compound, symmetry, case, theory, d_min(Ta–Ta) at peak stress (neighbor pairs of the unstrained lattice) [Å], largest separation of initially neighboring tantalum atoms at the highest stress reached [Å]
elemental tantalum, #229, "under (112)[11-1] shear, all other stress components relaxed", DFT-r2SCAN, 2.84, 3.39